First-principles data

[rev-vdW-DF2] atomic Cl adsorbed on Si-terminated CoSi2(111) precovered with 8.1 Cl per nm², 1.12 nm² cell (remark: the surface itself rearranges): minimum bond length from adsorbed-species chlorine to surface silicon = 2.14 Å, minimum bond length from adsorbed-species chlorine to surface cobalt = 2.27 Å
[rev-vdW-DF2] surface-bound CH3Cl on IrSi (011) in the b < a < c axis setting, Si-terminated: minimum bond length from adsorbed-species chlorine to surface silicon = 2.59 Å, d_max(C-H) within the adsorbate = 1.10 Å, C–Cl bond length in the adsorbate = 1.81 Å